{"formula": "Gd2ZnO4", "sg": "C2/m", "case": "(001) surface, ending in O over Gd", "xc": "r2SCAN", "surface energy [J/m2]": 0.80}
{"formula": "yttrium oxyfluoride (YOF)", "sg": "Pnma", "case": "(101) surface plane, terminated by Y over F", "xc": "r2SCAN", "surface energy [J/m2]": 1.01}
{"formula": "Zr2CN", "sg": "P4/mmm", "case": "(110) surface, ending in Zr2CN over Zr2CN", "xc": "r2SCAN", "surface energy [J/m2]": 1.56}
{"formula": "(110) Ti2B3 surface", "sg": "Cmcm", "case": "terminated by Ti over Ti and B", "xc": "r2SCAN", "surface energy [J/m2]": 3.80}